Computed values

Formula & Symmetry & Theory & Shear modulus (Hill average) [GPa] & Young's modulus (Hill average) [GPa] & Elastic constant C11 [GPa] & Elastic constant C12 [GPa] & Elastic constant C13 [GPa] & Elastic constant C33 [GPa] \\
\hline
AlMnOs & P4/nmm & MACE-MPA-0 (machine-learned potential) & 113.0 & 288.4 & 456.5 & 67.94 & 182.6 & 217.7 \\